Computed values

Hf3SnSe5Te3 in P3m1 / r2SCAN+rVV10 (remark: without LO-TO splitting) / highest zone-center phonon: 227 cm⁻¹
MgZn$_{2}$Te$_{3}$ in P3m1 / DFT-PBEsol (remark: without LO-TO splitting) / highest zone-center phonon: 276 cm⁻¹
Ge4S5Se3 in Pm / r2SCAN+D3(BJ) (remark: without LO-TO splitting) / highest zone-center phonon: 386 cm⁻¹
GePbSi$_{2}$C$_{3}$Sn in Cm / DFT (r2SCAN) (remark: without LO-TO splitting) / highest zone-center phonon: 731 cm⁻¹
In$_{4}$P$_{2}$AsSb in P3m1, at 2 GPa / CHGNet 0.3.0 (machine-learned potential) (remark: doubtful: it relaxed to a cell whose proportions differ from the given one's by over 8%; without LO-TO splitting) / highest zone-center phonon: 246 cm⁻¹
NaLiSn2Br6 in R3 / DFT-PBEsol (remark: without LO-TO splitting) / highest zone-center phonon: 211 cm⁻¹
Mg5S3Se2 in Cm, -2.4% biaxial strain in the (001) plane / DFT-PBEsol (remark: without LO-TO splitting) / highest zone-center phonon: 373 cm⁻¹
MgWRh2 in P4/mmm, +4.5% biaxial strain in the (100) plane / WC (remark: without LO-TO splitting) / highest zone-center phonon: 242 cm⁻¹